AM05 run on tetragonal Al3BN2P2 (space group P-4m2, no. 115), neutral B vacancy, 64-atom host supercell finished: theoretical gap between the highest occupied and lowest unoccupied levels = 0.000 eV
GGA-PBEsol run on orthorhombic Sr4Cu4Bi3Sb (space group Imm2, no. 44) finished: DOS near EF (about ±0.4 eV) = 0.252 states/eV per atom, modulus of rigidity (Hill average) = 31.80 GPa, Young's modulus (Voigt–Reuss–Hill average) = 78.31 GPa, ω_max(Γ) of the simulation cell = 183.0 cm-1, mixing energy relative to SrCuBi and SrCuSb in the P63/mmc structure = 1.748 meV/atom, VRH Poisson's ratio = 0.231
BEEF-vdW run on rhombohedral Pd3S8 (space group R-3, no. 148), neutral H interstitial, 33-atom host supercell finished: DOS near EF (about ±0.4 eV) = 0.482 states/eV per atom
PBEsol+DMFT run on monoclinic InRhF6 (space group C2/m, no. 12) finished: highest long-lived on-site d-electron moment in the paramagnetic (PM) phase = 0.032 μ_B, largest equal-time local magnetic moment of any d shell = 0.783 μ_B
MACE-MPA-0 (machine-learned potential) run on tetragonal CrMnAl (space group I4mm, no. 107) finished: E_form = -0.24 eV atom⁻¹
HSE06 run on Pt8In (space group I4/mmm), (100) surface, 4.2 Å film finished: DOS near EF (about ±0.2 eV) = 0.899 states/eV per atom
HISS run on tetragonal Nb2PdSi2 (space group P4/mbm, no. 127), (100) surface, thickness t = 12.8 Å finished: WF = 3.73 eV
HSE06 run on tetragonal Sr8AuAs5 (space group I-4, no. 82), neutral Sr vacancy (site 2 of 2), 28-atom host supercell finished: theoretical largest spacing between adjacent energy levels near the Fermi level = 1.174 eV, theoretical gap between the highest occupied and lowest unoccupied levels = 0.000 eV
GGA-PBEsol run on hexagonal La3Rh2In3 (space group P-62m, no. 189) finished: elastic modulus C33 = 92.80 GPa, elastic modulus C44 = 36.68 GPa, VRH Poisson's ratio = 0.343, polycrystalline longitudinal elastic wave velocity vl = 3.675 km s⁻¹, transverse wave speed cT in a polycrystalline solid = 1.796 km s⁻¹, Debye temperature from elastic constants = 206.3 K
r²SCAN run on Sc2InN3 (space group P4/mmm), S substituting for N (next to 1 In and 5 Sc), 1 in 24 finished: substitutional energy = 1.26 eV
MACE-MPA-0 (machine-learned potential) run on La2Pd2Zn (space group C2/m) finished: V/N = 23.4 Å³/atom
HSE06 run on orthorhombic ordered Sn0.5Si2.5C (space group Pmm2, no. 25) (remark: doubtful: it includes the strain energy of another functional's geometry) finished: E_form = 0.57 eV atom⁻¹
AM05 run on orthorhombic Y2PdCuAl4 (space group Amm2, no. 38), (010) surface, thickness t = 10.6 Å (remark: doubtful: it includes the strain energy of another functional's geometry) finished: surface formation energy = 1.70 J/m2
HSE06 run on Ba3SiI2 (space group Fddd) finished: theoretical min. direct gap = 0.660 eV
HSE06 run on rhombohedral Rh2Ni3 (space group R-3m, no. 166), (0001) surface, thickness t = 10.3 Å finished: WF = 4.28 eV
r2SCAN+SOC run on hexagonal ZrRhGa (space group P-62m, no. 189) (remark: doubtful: the cell's symmetry or starting geometry may have kept it from a lower structure) finished: DOS near EF (about ±0.4 eV) = 0.530 states/eV per atom